Computed values

Calculations on a native Ni interstitial in Al<sub>3</sub>Ni<sub>5</sub> (space group Cmmm) (axes labelled so that a is shorter than b) with r²SCAN (remark: not checked against measurements) yield a migration volume (along c) of 0.7 Å³, a Vineyard attempt frequency (along c) of 4.5 THz and a magnitude of the saddle's imaginary frequency (along c) of 3.0 THz.
Calculations on a Ti monovacancy in titanium monosilicide (TiSi) (space group Pnma) with r²SCAN (remark: not checked against measurements) yield a migration volume (along b) of 6.1 Å³, a Vineyard attempt frequency (along b) of 38 THz and a magnitude of the saddle's imaginary frequency (along b) of 4.3 THz.